* ScHf3, (0001) film, about 10 Å thick: DFT (PBEsol) workfunction 4.24 eV
* trigonal SnPtSe4 (#164), neutral tin interstitial, supercell size: 24 atoms, reference: pure elements: MACE-MPA-0 (machine-learned potential) (remark: doubtful: it includes the strain energy of another functional's geometry) E_f 1.44 eV
* monoclinic In2Ga2P3As (#6), cadmium substituting for gallium (site 1 of 2), dopant: Cd, 25%: DFT (PBEsol) unit cell dimension a 6.700 angstrom, length of lattice vector b 4.019 angstrom, unit-cell edge length c 7.071 angstrom, doped-site bond distance d_avg, averaged over the 4 nearest neighbours 2.519 angstrom, relative change in volume per atom 2.420 %
* monoclinic Pt3S2Se4 (#12), nanosheet, 2L: r2SCAN+D3(BJ)-ATM conduction band minimum below the vacuum level 4.62 eV
* rhombohedral Mg2Ni3Ga (#166), neutral gallium-on-nickel antisite, supercell size: 24 atoms, reference: pure elements: MACE-MPA-0 (machine-learned potential) E_f -0.11 eV
* orthorhombic FeCoNi(010) surface (#44), 7.0 Å thick film: MEAM (force field) γ_surf 2.22 J m⁻²
* hexagonal Sc3Cd (#194): PET-OMat-S (machine-learned potential) cell volume per atom 23.1 Å3/atom
* hexagonal K2Hg2BiSb (#187), indium substituting for mercury (next to 3 Sb), on 1 of 8 sublattice sites: DFT (PBE) (remark: doubtful: the moment doesn't fit the electron count, so bands are partly filled on this k-mesh) total spin moment per cell 0.553 μ_B, largest atomic spin magnetic moment 0.162 μ_B
* MoAlB MAB phase, neutral missing molybdenum atom, 30-atom supercell: r2SCAN meta-GGA density of states within about 0.4 eV of the Fermi energy 0.274 states/eV per atom
* Zr3TiSe8 (Pmm2), sheet, 1 layer: DFT-LDA (remark: doubtful) conduction band minimum below the vacuum level 5.62 eV
* ScAlN2 (Pmmn), (010) surface, 4.4 Å film: r2SCAN meta-GGA computed band-gap energy 1.96 eV
* WTe2, Sc substituting for W in a sheet, 1 in 12: RPBE workfunction 4.52 eV
* trigonal Ge5C (#156): r2SCAN meta-GGA unit cell dimension a 3.780 angstrom, unit-cell edge length c 9.320 angstrom, ρ 5.402 g/cm^3, mean nearest-neighbour (NN) spacing 2.226 angstrom, separation of the closest pair of atoms 1.991 angstrom
* monoclinic Hf2ZrWC4(010) surface (#12), 4.8 Å thick film: DFT (PBEsol) workfunction 3.73 eV
* orthorhombic ordered Sn0.25Ge0.125Si0.625 (#35): DFT (PBEsol) computed occupied-unoccupied gap 0.157 eV
* monoclinic Ba2MnO3(001) surface (#15), 12.7 Å thick film: PET-OMat-S (machine-learned potential) (remark: not the ground state) γ_surf 0.60 J m⁻²